Calculated properties

DFT-PBEsol predicts that a neutral C vacancy (site 2 of 2) in Nb4C3 [R-3m] (28-atom cell) has a D(E) averaged from about 0.4 eV below to about 0.4 eV above E_F of 0.450 states/eV per atom.
DFT-PBEsol predicts that an atomically thin sheet of TaNbW2S8 has a D(E) averaged from about 0.4 eV below to about 0.4 eV above E_F of 0.422 states/eV per atom.
DFT-PBE predicts that the neutral point defect B_P (site 1 of 2) in AlB2As2P [No. 156] (supercell of 48 atoms) has a D(E) averaged from about 0.4 eV below to about 0.4 eV above E_F of 0.086 states/eV per atom.
r²SCAN+D3(BJ) predicts that Si2CGe [P3m1] has a D(E) averaged from about 0.4 eV below to about 0.4 eV above E_F of 0.227 states/eV per atom.